Computed values

| Formula | Space group | Functional | Result | experiment |
|---|---|---|---|---|
| Ti<sub>2</sub>Se | P4/nmm | r2SCAN meta-GGA | enthalpy of formation -0.85 eV per atom | - |
| LaCoHf2N4 | Pmma | r2SCAN meta-GGA | V/N 12.3 A^3/atom | - |
| SrTaCu2As3 | P1 | r2SCAN meta-GGA | calculated E<sub>gap</sub> 0.33 eV | - |
| ZnO | Cmmm | HSE06 hybrid DFT | calculated E<sub>gap</sub> 2.07 eV | ZnO (hexagonal): band gap = 3.2 eV (300 K, direct) |
| InCoV<sub>4</sub>CaSi | I4/mmm | r2SCAN meta-GGA | enthalpy of formation -0.23 eV per atom | - |
| Zr<sub>3</sub>C | R3 | r2SCAN meta-GGA | V/N 18.8 A^3/atom | - |
| SrCo3(P2O7)2 | P21/c | r2SCAN+U | enthalpy of formation -2.40 eV per atom | - |
| Ga<sub>6</sub>Fe<sub>6</sub>Mn | Immm | r2SCAN meta-GGA | shear modulus of elasticity 69 GPa; elastic modulus 176 GPa | - |
| Cu2AgIn3 | R-3m | r2SCAN meta-GGA | enthalpy of formation 0.12 eV per atom | - |
| Nb<sub>2</sub>Ti<sub>2</sub>TlK<sub>3</sub>Te<sub>8</sub> | P-3m1 | r2SCAN meta-GGA | shear modulus of elasticity 26 GPa; elastic modulus 64 GPa | - |
| Ba2SrWO6 | Fm-3m | diffusion Monte Carlo on cohesion (with LDA's fixed nodes) | diffusion Monte Carlo cohesive energy 5.91 eV per atom | - |
| Ta<sub>2</sub>BiS<sub>7</sub> | P-1 | r2SCAN+rVV10 | enthalpy of formation -0.77 eV per atom | - |